Calculated properties

According to rev-vdW-DF2, a silicon-on-sulfur substitution in 2H-S2Ta (1 in 16) (remark: doubtful: it includes the strain energy of another functional's geometry) has a substitution energy of 3.11 eV.
According to PET-MAD-S 1.6 (machine-learned potential), a bromine-on-selenium substitution (site 1 of 3) in rhombohedral As3La8Se5 (R-3m, No. 166) (1 in 10) has a substitution energy of 1.26 eV.
At the rVV10 level, a cobalt-on-ruthenium substitution in hexagonal I3Ru (P6_3/mcm, No. 193) (1 in 6) shows a substitution energy of -0.10 eV.
At the PBEsol+D3(BJ)-ATM level, a sulfur-on-oxygen substitution (site 2 of 2) in orthorhombic perovskite AlO3Sc (1 in 24) shows a substitution energy of 5.33 eV.
At the PET-OMat-S (machine-learned potential) level, Sn substituting for In in Ti2Ir2Co2ZnIn (P-4m2) (1 in 4) shows a substitution energy of -0.32 eV.
According to r2SCAN+rVV10, an aluminum-on-iron substitution in trigonal Ba3CaFe2O9 (P-3m1, No. 164) (1 in 4) has a substitution energy of -1.69 eV.
According to HSE06 hybrid DFT, a platinum-on-zinc substitution (site 2 of 2) in monoclinic As2Zn (P2_1/c, No. 14) (1 in 8) (remark: doubtful: it includes the strain energy of another functional's geometry) has a substitution energy of 0.70 eV.
At the optB88-vdW level, a bromine-on-selenium substitution (site 3 of 5) in trigonal NbSe5Te3W3 (P3m1, No. 156) (1 in 15) (remark: doubtful: it includes the strain energy of another functional's geometry) shows a substitution energy of 1.17 eV.